First-principles data

Se2S (P2_1, #4), As at the Se position (AsSe) (site 2 of 2), 1 of 24 replaced by PET-OMat-S+D3(BJ) (machine-learned potential) => substitution energy 0.6 eV
InAl2Sb3(010) surface (Imm2, #44), 20.0 Å thin film by TPSS (remark: doubtful: it includes the strain energy of another functional's geometry) => surface energy 0.5 J/m2
MgCd2O3 (Cc), (010) surface, 5.2 Å film by HISS => theoretical smallest direct gap 3.460 eV
FePt2 (I4/mmm, #139) by MS1 => density of states within about 0.2 eV of the Fermi level 0.607 states/eV per atom, mean Fermi velocity 5.910 10⁵ m/s, spin polarisation near the Fermi level -29.82 %, largest spin moment on one atom 3.194 μB